substitutional Hf on the Ru site in amorphous Ru70Ta30, site-averaged by DFT (r2SCAN) (remark: this method missed its lab check; a learned potential made the glass; some hops differ from the host atom's; only 2 sites gave a value; sites were chosen for an easy hop of the host's atom) → excess activation energy of vacancy-mediated hopping over Ru's own (hop barrier difference less vacancy binding) -1.28 eV
substitutional Zn on the Ru site in amorphous Ru50Zr50, site-averaged by RPBE on r2SCAN geometries (remark: the same calculation in r2SCAN missed its lab check; a learned potential made the glass; some hops differ from the host atom's; sites were chosen for an easy hop of the host's atom) → excess activation energy of vacancy-mediated hopping over Ru's own (hop barrier difference less vacancy binding) 0.07 eV